Simulation summary

DFT-HSE06 gives an interstitial Ni atom (Ni_i) in monoclinic As2Te3 a distance from the Ni atom to its nearest neighbour, As (charge +1) of 2.31 Å and a distance from the Ni atom to its nearest neighbour, As (charge 0) of 2.27 Å. DFT-HSE06 predicts that an interstitial Ni atom (Ni_i) in luzonite-type Ga3AlAs4 (ordered alloy) has a distance from the Ni atom to its nearest neighbour, As (charge +1) of 2.34 Å.